Simulation summary

| formula | system | functional | result |
|---|---|---|---|
| corundum (Al2O3) | calcium-yttrium pair (CaAl–YAl), defect charge 0, electron spin 1/2, point symmetry ~C1 | PBEsol on HSE06 geometries | sum of Al atomic spin populations -0.01 electrons; sum of Ca atomic spin populations 0.00 electrons; sum of O atomic spin populations 0.99 electrons; sum of Y atomic spin populations 0.01 electrons |
| AlN | palladium on the aluminum site (PdAl), q = 0, S = 3/2, approximately C_3v symmetry | PBEsol on HSE06 geometries | sum of Al atomic spin populations 0.17 electrons; sum of N atomic spin populations 1.54 electrons; sum of Pd atomic spin populations 1.29 electrons |